Computed values

* hydroxylated α-cristobalite SiO2(101) (single silanols, 4.9 OH/nm²), O atom (in C10H26MoN3O; bonded to H and Mo; accepting 2 H bonds from O, donating an H bond to O) of the adsorbed product of the step O-Mo(NtBu)2(NMe2)* + H2O → O-Mo(NtBu)(NHtBu)(NMe2)(OH)* (earlier: Mo(NtBu)2(NMe2)2 binds at O-H and loses NMe2 as HNMe2), surface coverage 0.61 nm⁻²: PBEsol ΔSCF on r2SCAN+rVV10 geometries (remark: not checked against measurements; the product may have lower forms) O 1s core-level shift with respect to O bound to 2 H atoms in gaseous H2O -3.39 eV
* Rh [Fm-3m, no. 225], atomic nitrogen adsorbed on the (111) surface, unreconstructed vicinal (332), close-packed B-type steps (triangular microfacet), terrace width 12.3 Å, one N per 8.0 Å of step length, N in an fcc site at the step, bound to 2 step-edge and 1 terrace Rh: GGA-PBEsol (remark: converged only to about 0.04 eV) work function change relative to the clean surface 0.28 eV
* gas-phase silylation Sc(Me-amd)Cp2 + SiH4 → Sc(Me-amd)(SiH3)Cp + CpH, Me-amd: N,N'-dimethylacetamidinate: transition-state theory with Eckart tunneling on r2SCAN-D4//ωB97X-D3(BJ) (remark: not checked against measurements) common logarithm of the high-pressure limiting rate coefficient in cm³ molecule⁻¹ s⁻¹ at 100 °C -36.7, common logarithm of the high-pressure limiting rate coefficient in cm³ molecule⁻¹ s⁻¹ at 200 °C -31.9, common logarithm of the high-pressure limiting rate coefficient in cm³ molecule⁻¹ s⁻¹ at 300 °C -28.7, common logarithm of the high-pressure limiting rate coefficient in cm³ molecule⁻¹ s⁻¹ at 400 °C -26.4
* TiSi2 [Fddd, no. 70], vacancy-assisted Bi migration, replacing silicon, with a silicon-site vacancy as its partner, axes labelled in order of increasing length a, b, c: PBEsol on r2SCAN geometries (remark: not checked against measurements) solute–vacancy binding energy (positive = attractive) 0.77 eV
* a free-standing (10-10) film of 12 cation layers cut from α (corundum, R-3c) Al2O3, indexed on a 4.8 × 4.8 × 13.0 Å cell, with 2 × (O replaced by 2 Cl) on each face per 62 Å² cell: LDA on r2SCAN+rVV10 geometries (remark: not checked against measurements) surface energy per unit area (mean of both faces, relative to the crystal and free HCl and H2O at 0 K) 1.55 J/m2, E_rel (ref. bulk α corundum R-3c + free HCl + free H2O, T = 0 K) 248.7 meV per cation, reaction energy ΔEr of the pristine film with HCl, releasing H2O, per O replaced by 2 Cl (negative if favourable) -2.006 eV, vacuum-level difference ΔE_vac between the two sides (absolute value) 0.00 eV
* ZrO2 in the tetragonal P42/nmc structure with Ga replacing 6.25% of the cations, charge-balanced by vacancies on 1.56% of the O sites, in-plane lattice fixed to the polar phase's (001) plane at +1% biaxial strain, most stable orientation of this phase, one Zr30Ga2O63 special quasirandom structure: r2SCAN+rVV10 (remark: this method missed its lab check) total energy difference with respect to the Pca2_1 ferroelectric film 2.7 meV per formula unit
* Mo [Im-3m], ordered alloy with Ga on 1 of 16 Mo sites, neutral Mo15Ga cell of symmetry Pm-3m, in tension along [100], other stresses relaxed: r2SCAN meta-GGA transverse strain ε_[010] under an applied tensile strain of 15% -4.5 %, transverse strain ε_[010] under an applied tensile strain of 17.5% -5.7 %
* a regular Al-O bond near the interface of Al2O3 on Ge(001), 0.9 Å into the amorphous Al2O3 from interface 1, the upper (001) face of Ge against Al2O3, total charge 0, reaction: Al-O + HF → Al-F + H-O: HSE06 hybrid DFT (remark: one path at one site in one model; a route with other bond changes is lower; the end is hardly a minimum; not checked against measurements) reverse reaction barrier 0.02 eV
* amorphous GaZnO_x (Ga/Zn = 5/1), O atom (bonded to 3 Ga; to 4 Ga without the defect; 2.77 Å from the defect) at an O vacancy (charge +2; the missing O was bonded to 3 Ga; nearest metals Ga at 2.6 Å, Ga at 2.7 Å, Ga at 2.8 Å, Ga at 3.0 Å and Ga at 3.4 Å): r2SCAN meta-GGA (remark: not checked against measurements; a learned potential made the glass; without the cell's charged background, about 0.2 eV higher per unit of positive charge; with the core hole its sign may differ) initial-state chemical shift of the O 1s binding energy from its mean in the defect-free film 0.37 eV, initial-state O 1s core-level binding energy shift relative to the same atom in the defect-free structure -0.47 eV
* subsurface interstitial O under the Ni-terminated δ-Ni2Si(100) surface, axes b < a < c, 1.9 O atoms/nm², most stable site up to 2.15 Å deep: r2SCAN+rVV10 on rescaled rev-vdW-DF2 geometries (remark: the same calculation in rev-vdW-DF2 missed its lab check on pure metals; the clean slab may be magnetic; a whole plane shifted sideways, so it may depend on the slab's size) reaction energy for H2O(g) → O(absorbed) + H2(g) (negative if exothermic) 2.15 eV
* monoclinic HfO2, pair made of a N atom occupying an O lattice site and a missing O atom, at O sites with 4 Hf neighbors (average 2.20 Å) and 3 Hf neighbors (average 2.08 Å), spin moment 1 μB in the 0 charge state and 0 μB in the -1 charge state, with the -1 charge state in a metastable structure: HSE06 hybrid DFT ε(0/−) − Ev 4.52 eV, Ec − ε(0/−) 1.20 eV
* β-Si3N4(0001) with 6.0 OH and 6.0 NH per nm², band of the antisymmetric Si-C stretch of CH3 bonded to Si (mixed with the rock of CH3 bonded to Si; one mode per cell) at the reacting site after the step O-H* + SiMe3(NMe2) → O-SiMe3* + HNMe2, 1.5 nm² cell: rev-vdW-DF2 (remark: the product may have lower forms) mean bond length ⟨r⟩ of the stretching bonds 1.870 Å